Crystal & Symmetry & Case & Method & Result \\
\hline
TiVCo$_2$Si$_2$ & Pmc2$_1$, #26 & +2.4% uniaxial strain along [001] & DFT-PBE & longest Co–neighbour distance in the first coordination sphere 2.864 Å; mean strain normal to the load axis -0.660 % \\
Co$_3$NiSi$_8$ & C2/m, #12 & +0.8% biaxial strain in the (100) plane & DFT-PBE & longest Co–neighbour distance in the first coordination sphere 2.338 Å; ε$_{zz}$ (z normal to the (100) plane) -0.584 % \\